amorphous InGaO_x (In/Ga = 1/5), Ga atom (bonded to 4 O; 3.59 Å from the defect) at interstitial H (charge -1; as a hydroxyl; nearest metals Ga at 2.5 Å, Ga at 2.5 Å, Ga at 2.6 Å, Ga at 2.6 Å and Ga at 2.9 Å) by HSE06 on r2SCAN geometries (remark: such values missed their lab check; a learned potential made the glass; metals trap two of the electrons, and in HSE06 such forms are almost never as stable as charge +1; includes a lasting rearrangement of the glass) => quadrupole interaction constant C_Q of the ⁷¹Ga nucleus -20.4 MHz
cubic AlP, magnesium at an interstitial site (Mgᵢ), 1×10²⁰ cm⁻³ of defects in the +2 charge state, neglecting phonon-carrier scattering by PBEsol (partly with r2SCAN force constants) + T-matrix and Boltzmann transport (remark: the same calculation in r2SCAN missed its lab check on dopants that give free carriers; the defect's scattering is probably a little low) => κ_lat at 300 K with defect-induced IFC changes alone (defect mass set to zero) 57.9 W/(m K)
fluorinated monoclinic HfO2(001), with 7.6 bridging F per nm², surface Hf atom (bonded to 4 O and 2 F, and to Cl of the adsorbate; 1.0 Å below the adsorbate-free surface's top heavy atom) beside intact adsorbed SiMe3Cl, coverage 0.95 per nm² by r2SCAN ΔSCF on r2SCAN+rVV10 geometries (remark: its lab check passed, but had no case like this; one of several forms of this termination; the surface is metastable, as it has a lower form; its calibration, in a metal, may not carry over; at best metastable, as a reacted form is lower; less sure for a transition metal in a compound) => Hf 4f7/2 core-level binding energy (CLBE, from the surface's pre-adsorption vacuum level, aligned to one measured peak) 22.68 eV
the aqueous conversion of [Zr(C4H4O4)(OH)2(H2O)2] (octahedral, singlet, ligand bound by 2 carboxyl O) to [Zr(C4H5O4)(OH)3(H2O)3] (capped octahedral, singlet, ligand bound by 1 carboxyl O, protonated at carboxyl O), balanced by liquid water; ligand, in any protonation state: succinate by ωB97M-V/SMD//B3LYP-D4 with 12 explicit outer waters and a learned potential's vibrations (remark: not checked against measurements; unsure by about 10 kJ/mol) => change in standard Gibbs free energy at 25 °C 23.0 kJ/mol
splitting of Al(CH₂CHCH₂)(CH₃)* into Al(CH₂CHCH₂)* and CH₃* on the NiAl(100) surface with aluminum as the outermost layer by optB88-vdW//rev-vdW-DF2 (remark: this method puts whole depositions too far uphill) => ΔE_rxn (species adsorbed separately) -0.38 eV
B4 ZnO, lithium-silicon pair (LiZn–SiZn), charge +1, Cs symmetry, local vibrational mode: the 2nd highest of 8 found about its light atoms, mainly a stretch of O-Si by r2SCAN (remark: further local modes may be missing) => mode kinetic energy fraction on the defect Si 0.44, fractional contribution to the kinetic energy of the mode from one oxygen atom located 1.66 Å from the defect silicon 0.36, proportion of the vibrational mode's kinetic energy carried by an O neighbour 1.67 Å away from the Si of the defect (greater share of 2 such neighbours) 0.09, KE(O)/KE(mode) for O at 1.67 Å from defect Si (lower ratio of 2 such atoms) 0.05, fractional contribution to the kinetic energy of the mode from one oxygen atom located 1.64 Å from the defect silicon 0.02, angle of the mode eigenvector to the crystallographic c axis at the defect's silicon atom 82 degrees
reaction Al(C₂H₅)₃F* → Al(C₂H₅)₃* + F* on Al-terminated D023-ZrAl₃(110) by r2SCAN+rVV10//rev-vdW-DF2 (remark: this method puts whole depositions too far uphill) => ΔE_rxn (species adsorbed separately) -0.09 eV
Ag [Fm3̄m], substitutional bismuth impurity (BiAg) by optB86b-vdW on r2SCAN geometries (remark: not checked against measurements) => E_sol(Bi) vs. bulk Bi 0.33 eV